| Formula | Space group | Case | Functional | Remark | Result | experiment |
|---|---|---|---|---|---|---|
| tetragonal ReAlPb | I4mm, No. 107 | - | SOGGA | - | VRH shear modulus G 101.8 GPa; E_VRH 249.1 GPa; c11 280.8 GPa; c12 113.0 GPa; c13 94.40 GPa; c33 204.5 GPa | - |
| tetragonal Li2ClBr | P-4m2, No. 115 | under an applied pressure of 0.5 GPa | DFT-PBEsol | without LO-TO splitting | highest optical phonon frequency at Γ 390 cm^-1 | - |
| alpha-GeTe | - | uniaxial strain ∥ [1-100]: -0.5% | DFT-PBEsol | without LO-TO splitting | highest optical phonon frequency at Γ 122 cm^-1 | unstrained GeTe (rhombohedral, R3m): highest zone-centre phonon 122 cm⁻¹ (A1 mode, Raman) |
| Cu3Au-type NiPt3 | - | - | hybrid DFT (HSE06) | doubtful: the run may have ended in a false, metastable or unconverged electronic or spin state | N(E) within ~0.2 eV of EF 0.744 states/eV per atom; degree of spin polarisation around EF -43.38 %; maximum spin magnetic moment on a single atom 1.328 μB | - |